Calculated properties

When a substitutional boron atom complexed with an interstitial manganese atom in Si (q = 0, point group Cs, approximately C_3v) is calculated with HSE06 at r2SCAN's lattice, the average distance between the defect B and its 4 neighbouring Si atoms in a supercell of 64 lattice sites sampled at a single k-point is 2.138 Å.